Computed values

According to r2SCAN, NiAgCu in P3m1 (remark: doubtful: it includes the strain energy of another functional's geometry) has an E_form of 0.22 eV per atom. At the r2SCAN level, TaTi in Pm-3m, cubic shows an E_form of 0.14 eV per atom. At the PET-MAD-S 1.6 (machine-learned potential) level, Al2GaInN4 in P-4m2, tetragonal shows an E_form of -0.97 eV per atom. According to revPBE, Ti2Pb3SiO9 in P4/mmm, tetragonal has an E_form of -2.11 eV per atom. At the PBEsol level, CuPtNiGa in F-43m (remark: doubtful: it includes the strain energy of another functional's geometry) shows an E_form of -0.35 eV per atom. At the PBE level, TaBiPI in P3m1, trigonal (remark: doubtful: it includes the strain energy of another functional's geometry) shows an E_form of 0.19 eV per atom. At the PBEsol level, ZnFeCr4S8 in F-43m (remark: not the ground state) shows an E_form of -0.65 eV per atom. According to r2SCAN, NbVC2 in R-3m has an E_form of -0.60 eV per atom. At the PET-MAD-S 1.6 (machine-learned potential) level, ordered GaP0.6As0.4 in R3m, rhombohedral shows an E_form of -0.48 eV per atom. At the PBE+U level, CdZnV2O7 in Ima2 shows an E_form of -2.03 eV per atom. At the PBE level, PbSn2SeTe2 in P3m1, trigonal (remark: doubtful: it includes the strain energy of another functional's geometry) shows an E_form of -0.35 eV per atom. At the PBE+U level, VLi3F7 in R3m, rhombohedral shows an E_form of -3.13 eV per atom. According to PET-OMat-S (machine-learned potential), CuGaS2 (copper thiogallate) in P4/mmm, tetragonal has an E_form of -0.28 eV per atom. At the SCAN level, ZrNbS3Te in P3m1 (remark: doubtful: it includes the strain energy of another functional's geometry) shows an E_form of -1.12 eV per atom. According to rev-vdW-DF2, PbGeO2 in Pnma has an E_form of -1.30 eV per atom. At the r2SCAN level, Ca4AsBiO in I4mm, tetragonal shows an E_form of -1.84 eV per atom. At the PBEsol level, Na4AsF in R-3m, rhombohedral shows an E_form of -1.00 eV per atom. At the PBEsol level, Co9NbTaTi in P4mm, tetragonal (remark: doubtful: it includes the strain energy of another functional's geometry) shows an E_form of -0.25 eV per atom. According to r2SCAN, YAl2N3 in Immm, orthorhombic has an E_form of -1.33 eV per atom. At the PBEsol level, Mo4AlZrN6 in P-3m1, trigonal shows an E_form of -0.81 eV per atom. According to PET-OMAD-S (machine-learned potential), Na4MgAg in I422 has an E_form of 0.05 eV per atom. According to LDA, Co6NiMn in P4/mmm, tetragonal (remark: doubtful) has an E_form of 0.02 eV per atom. At the SCAN level, ordered In0.75Ga0.25As in P-43m, cubic shows an E_form of -0.32 eV per atom. According to r2SCAN, SrCaO2 in R-3m has an E_form of -3.07 eV per atom.